Calculated properties

titanium disilicide (#70), diffusion of interstitial O | RPBE on rescaled r²SCAN geometries (remark: not checked against measurements; reaching this path from the most stable site may cost more) | E_m (3D diffusion, without ZPE) 0.47 eV | energy barrier to diffusion in 3D with zero-point vibrational energy from r2SCAN 0.44 eV